Calculated properties

When vacancy-assisted diffusion of substitutional S on N sites in δ-TiN (path: the lowest for long-range travel) is calculated with r²SCAN (remark: not checked against measurements), the migration energy barrier is 3.84 eV.

When the gas-phase reaction W(OEt)6 → WH(OEt)5 + MeCHO is calculated with PBE0-D3(BJ) (remark: not checked against measurements), the ΔH_298K for the reaction is 160.4 kJ/mol and the molar reaction entropy Δ_rS_m at 298 K and 1 bar is 187 J/(mol K).